DFT results

With GGA-PBEsol, we obtain for tetragonal Cu3Ag [I4/mmm] (lattice fixed to that of Cu3In) a room-temperature resistivity of 3 μΩ cm. With EAM (force field), we obtain for tetragonal TiAu4 [I4/m] (uniaxial strain ∥ [100]: +0.75%) a lowest optical phonon frequency at Γ (imaginary shown as negative) of 70.82 cm-1. Calculations on Ir4In4AlB [C2/m] with MACE-MPA-0 (machine-learned potential) yield an elastic-constant Debye temperature T_D of 273.5 K. With WC, we obtain for rhombohedral Ti2Pt2GeSi [R3m] a calculated E_g of 0.9 eV. With GGA-PBEsol, we obtain for tetragonal V4PtZn [P4/mmm] a near-Fermi-level density of states (DOS, window half-width ≈ 0.2 eV) of 1.026 states/eV per atom, an elastic tensor component C11 of 376.5 GPa, an elastic tensor component C12 of 113.0 GPa, an elastic tensor component C13 of 128.6 GPa, an elastic tensor component C33 of 305.5 GPa and an elastic tensor component C44 of 68.04 GPa. Calculations on trigonal InGa3Sb2As2 [P3m1] with GGA-PBEsol (remark: metallic, and in good metals electrons carry most of the heat; the lattice part leaves out scattering by electrons, so may be too high) yield a lowest optical phonon frequency at Γ (imaginary shown as negative) of 35.55 cm-1, an average lattice thermal conductivity at 300 K of 14.73 W/mK, a κ_L perpendicular to c at 300 K of 15.40 W/mK, a c-axis phonon thermal conductivity κ_ph at T = 300 K of 13.38 W/mK and an average κ_L at 300 K (isotopically pure) of 14.88 W/mK. With GGA-PBEsol, we obtain for MnCoNiTl [F-43m] a magnetic moment per atom of 1.3 μB/atom. Calculations on orthorhombic RbAuSeS [Pmc21] with r2SCAN meta-GGA (remark: doubtful) yield a directional harmonic mean hole mass ⟨1/m_h*⟩⁻¹ of 4.135 m₀. Calculations on Cd4AsP7 [P2] with r2SCAN meta-GGA yield an enthalpy of formation of -0.2 eV/atom. Calculations on tetragonal Ag3Al5 [P4mm] with PET-OMat-S (machine-learned potential) yield an elastic tensor component C44 of 20.68 GPa, a VRH Poisson's ratio of 0.377, a v_L (polycrystal) of 4.468 km s⁻¹, a transverse acoustic velocity v_T in polycrystalline form of 1.983 km s⁻¹ and an elastic-constant Debye temperature T_D of 260.3 K. With DFT-LDA, we obtain for cubic Ni2AuSn [Fm-3m] a volume of 14 Å3/atom. With GGA-PBEsol, we obtain for orthorhombic CsKAuSb [Ama2] a Hill-averaged shear modulus G_H of 5.69 GPa, a VRH-averaged elastic modulus E of 15.27 GPa, a frequency of the highest optical mode at Γ in the computed cell of 178.7 cm-1, a VRH Poisson's ratio of 0.342, a v_L (polycrystal) of 2.074 km s⁻¹ and a transverse acoustic velocity v_T in polycrystalline form of 1.016 km s⁻¹. With SOGGA, we obtain for cubic trichromium silicide [Pm-3n] (-3.6% equibiaxial strain in (001)) a calculated E_g of 0.0 eV. In the lab, unstrained Cr3Si (A15, Pm-3n) shows a band gap of 0 eV (metallic, no gap). Calculations on B1 barium oxide with r2SCAN meta-GGA yield a bulk modulus B of 76 GPa. As measured, BaO (Fm-3m) has a bulk modulus of 69 GPa (NaCl type, mean cation polyhedral modulus, equals crystal's by symmetry). Calculations on trigonal CsTlZrF6 [P312] with GGA-PBEsol yield a volume of 24 Å3/atom. Calculations on 4H-silicon carbide (-1.5% equibiaxial strain in (11-20)) with PET-OMAD-S (machine-learned potential) yield a strain energy of 7.837 meV atom⁻¹ and a mean biaxial stress (tension positive) of -8.208 GPa. Calculations on trigonal Sn2Sc2S5 [P-3m1] with rVV10 yield a calculated lowest direct bandgap of 0.871 eV. Calculations on orthorhombic W6B3C [Amm2] with MACE-MPA-0 (machine-learned potential) yield a bulk modulus B of 392 GPa. Calculations on rhombohedral magnesium indium oxide [R3m] with SCAN+rVV10 yield a volume of 13 Å3/atom. Calculations on hexagonal PdAl2 [P-62m] with MACE-MPA-0 (machine-learned potential) yield a bulk modulus B of 123 GPa. Calculations on tetragonal AgNi2VS4 [P-42m] (uniaxial strain ∥ [110]: +2.4%) with HSE06 hybrid DFT yield a volume of 22 Å3/atom. With r2SCANh, we obtain for rhombohedral Te2As2Se [R-3m] a calculated lowest direct bandgap of 0.968 eV. With vdW-DF2, we obtain for rhombohedral FrKBr2 [R-3m] (remark: without LO-TO splitting) an ω_max(Γ) of 114 cm-1. With r2SCAN meta-GGA, we obtain for rhombohedral Rb2InBiI6 [R-3] a volume of 49 Å3/atom. With AM05, we obtain for orthorhombic ScIn2N3 [Imm2] (remark: doubtful) a mean high-frequency relative permittivity of 7.156 and a direction-averaged n(0) of 2.675. Calculations on Hf5Pt3 [P-4m2] (+3% uniaxial strain along [001], other dimensions held) with GGA-PBEsol yield a lowest optical phonon frequency at Γ (imaginary shown as negative) of 58.71 cm-1. Calculations on orthorhombic Li2GeSSe2 [Cmc21] with PBEsol+D3 yield an enthalpy of formation of -0.8 eV/atom. Calculations on tetragonal LaPdGe2Si [I4mm] (ε_biax = +2% in the (100) plane, all other strains zero) with MS2 yield a calculated E_g of 0.0 eV. Calculations on hexagonal YAg [P63/mmc] with MACE-MPA-0 (machine-learned potential) (remark: without LO-TO splitting) yield an ω_max(Γ) of 120 cm-1. With r2SCAN+D3(BJ)-ATM+SOC, we obtain for trigonal MgYIr2Ga2 [P-3m1] a near-Fermi-level density of states (DOS, window half-width ≈ 0.2 eV) of 0.233 states/eV per atom. With HSE06 hybrid DFT, we obtain for tetragonal Rb2MnCl5Br [I4mm] a maximum site-projected spin moment of 3.292 μB. With r2SCAN meta-GGA, we obtain for In7P2As4Sb [R3m] a volume of 29 Å3/atom.